First-principles data

Task: estimate the PET-OMat-S (machine-learned potential) result for TaWMo4 (Cmmm) (-1% biaxial strain in the (010) plane) (remark: without LO-TO splitting).
Answer: ω$_{max}$(Γ) 265 1/cm

Task: estimate the DFT-PBEsol result for V$_3$NbLu$_4$Si$_4$ (No. 121) (remark: without LO-TO splitting).
Answer: ω$_{max}$(Γ) 364 1/cm